DFT results

lithium tantalate (P4/mbm) | PBEsol | Voigt–Reuss–Hill shear modulus: 106.8 GPa | E_Hill: 262.1 GPa | energy difference ΔE with respect to the R3c phase: 90.55 meV atom⁻¹; vs experiment: LiTaO3 (R3c): Young's modulus 200 GPa (approximate value); LiTaO3 (trigonal, R3c): shear modulus 92.02 GPa (298 K, Hill average of single-crystal elastic constants)